DFT results

YScTe3 in P2_1/m, (010) face, 4.2 Å thin film by r2SCAN → ionization energy 5.80 eV
MgZrAu6 in C2/m, Hf atom occupying a Zr lattice site (Hf_Zr), 1 in every 4 substituted by optPBE-vdW → density of states within about 0.4 eV of the Fermi level 0.381 states/eV per atom
Ce3SnS8 in Pm-3m by r2SCAN → density 4.723 g/cm³, mean distance to the nearest neighbour 2.832 Å, lattice constant a 6.540 Å, mean distance from Ce to its 8 nearest neighbours 2.831 Å, mean distance from Sn to its 8 nearest neighbours 2.833 Å
La2AuAl7 in C222, Zn atom occupying an Al lattice site (Zn_Al) (site 5 of 5), 1 in every 21 substituted by AM05 → density of states within about 0.4 eV of the Fermi level 0.314 states/eV per atom
CoCuO3 in R-3, neutral Co antisite on the Cu site (Co_Cu), 40-atom supercell by r2SCAN → largest spin moment on one atom 0.849 μB
perovskite CsCaH3 in Pm-3m, neutral Ca monovacancy (V_Ca), supercell size: 40 atoms, reference: pure elements by rVV10 (remark: doubtful: it includes the strain energy of another functional's geometry) → formation energy 7.29 eV
VSn2TaSe8 in P2/m by r2SCAN → theoretical band gap 0.00 eV
Sr3Al2Ge4 in C2/m, (110) face, 11.8 Å thin film by PBEsol → surface energy 0.83 J/m2
15R-SiC in R3m, Mn atom occupying a Si lattice site (Mn_Si) (site 2 of 5), 1 in every 20 substituted by HISS → theoretical gap between filled and empty levels 0.000 eV, net spin moment of the cell 3 μB, largest spin moment on one atom 3.481 μB
Sc2Rh6B in Fm-3m, neutral Sc vacancy, 36-atom cell by SCAN+rVV10 → density of states within about 0.4 eV of the Fermi level 0.745 states/eV per atom
NaFeH3 in P63/mmc by PBEsol → elastic constant C13 5.14 GPa, elastic constant C33 227.9 GPa, elastic constant C44 7.20 GPa, largest spin moment on one atom 1.577 μB, Poisson's ratio (Hill average) 0.276
Mg2Co3Ga in P63/mmc, (10-10) surface, 4.2 Å film by r2SCAN → density of states within about 0.2 eV of the Fermi level 0.694 states/eV per atom, spin polarisation near the Fermi level -31.96 %, largest spin moment on one atom 1.787 μB
Au2Ag in I4/mmm, neutral B interstitial defect (B_i), 27-atom supercell by HSE06 → density of states within about 0.4 eV of the Fermi level 0.258 states/eV per atom
VSn2 in P6_222, (0001) face, 7.3 Å thin film by HSE06 → net magnetic moment 0.95 μB/atom
Ge2PtS2Te2 in C2/m by HSE06+D3 → theoretical band gap 0.67 eV
ordered W0.4Mo0.6S0.4Se1.6, Ta atom occupying a W lattice site (Ta_W) (next to 6 Se) in a sheet, with 16.7% tantalum by HSE06 (remark: doubtful) → work function 5.76 eV
Au3In3S3Te2Se in Cm by PBEsol+D3(BJ) → density of states within about 0.4 eV of the Fermi level 0.310 states/eV per atom
W5Ir4Ni in P4/mmm by r2SCAN → lattice constant a 2.745 Å, lattice constant c 19.30 Å, density 19.95 g/cm³, mean distance to the nearest neighbour 2.716 Å, shortest distance between two atoms 2.650 Å
TlTe in C2/c, Si substituting for Tl, 1 in 16 by r2SCAN (remark: doubtful) → density of states within about 0.4 eV of the Fermi level 0.177 states/eV per atom
Tl2HfSe3 in P21/m, (010) surface, 5.9 Å film by HISS → theoretical smallest direct gap 2.488 eV
Cd3Zn4O7 in R3m, neutral Zn-on-Cd antisite (site 1 of 3), 42-atom cell by HSE06 → theoretical widest gap near the Fermi level 1.447 eV, theoretical gap between filled and empty levels 1.447 eV
LaSe2 in Immm, (100) face, 8.6 Å thin film by LDA → electron affinity 4.27 eV
Nb2BAs in P63/mmc by r2SCAN+D3(BJ) → theoretical band gap 0.00 eV
SrSiV2O8 in P-3 by WC → volume 13.3 Å³/atom
RaS2 in C2/c, Se atom occupying a S lattice site (Se_S), 1 in every 16 substituted by vdW-DF-cx → theoretical widest gap near the Fermi level 1.589 eV, theoretical gap between filled and empty levels 1.589 eV
Mn7FeAl8 in Fd-3m, well-separated dopants by HSE06 → density of states within about 0.4 eV of the Fermi level 0.348 states/eV per atom, spin polarisation near the Fermi level -44.50 %, net spin moment of the cell 51.2 μB, largest spin moment on one atom 3.459 μB
TaMoSe4 in Pmma by rVV10 → density of states within about 0.4 eV of the Fermi level 0.585 states/eV per atom
MnPt5 in Cmmm by r2SCAN (remark: doubtful: it includes the strain energy of another functional's geometry) → formation energy -0.35 eV/atom
Pt3Al2 in P6_3/mmc by vdW-DF2 → density of states within about 0.4 eV of the Fermi level 0.217 states/eV per atom
CaB2C2 in I4/mcm, (100) face, 8.0 Å thin film by r2SCAN → surface energy 2.40 J/m2
IrTe5 in C2/m, (010) surface, 4.1 Å film by PBEsol → surface energy 0.43 J/m2
ordered Sc0.5Al0.5N in R3m, neutral Sc monovacancy (V_Sc) (site 1 of 2), 32-atom supercell by DD-r2SCANH → theoretical gap between filled and empty levels 1.580 eV, net spin moment of the cell 3 μB, largest spin moment on one atom 0.700 μB